BiBeHBO4(OH) (space group P1) | r²SCAN+rVV10 | volumetric mass density 5.57 g/cm^3 | energy relative to the most stable decomposition products 36 meV atom⁻¹ | cohesion energy 5.08 eV atom⁻¹